DFT results

Within transition-state theory on HSE06-D3(BJ)//r²SCAN+rVV10, the reaction F* + RuO4 → RuO4F* (bound by one of its O in the place of that F) on a-SiO$_2$ surface covered with fluorine at 4.1 atoms/nm² (supercell area 1.45 nm², p$_{gas}$ = 10 Pa) (remark: r2SCAN+rVV10 missed its lab check on sticking probabilities; one patch of a glass that a learned potential made; the product can fall back, so it assumes a further step that takes 1 s; the product is barely a minimum; the saddle may be that of another motion; the slab has a lower form; with estimated vibrations) is found to have a log10 of the net rate per site in s⁻¹, ignoring competing reactions (150 °C) of -26.9, a log10 of the net rate per site in s⁻¹, ignoring competing reactions (250 °C) of -24.1, a log10 of the net rate per site in s⁻¹, ignoring competing reactions (350 °C) of -22.3 and a log10 of the net rate per site in s⁻¹, ignoring competing reactions (450 °C) of -20.9.